Within linear response in r²SCAN, tetragonal ditantalum silicide (I4/mcm, no. 140) is found to have an electron-phonon coupling λ in r2SCAN of 0.40.